Calculated properties

Crystal  Method  Remark  Intrinsic activation energy of the surface step, from the adsorbed reactant [eV]
Al(N(CH3)2)3Br* → Al(N(CH3)2)2Br* + N(CH3)2* on the Al-terminated Al3Ti(110) surface  rev-vdW-DF2  this method missed its lab check  0.45